DFT results

Crystal, Space group, Functional, ΔHf [eV/atom]
ZnBeS₂, "Pmn2₁, #31", GGA-PBEsol, -0.93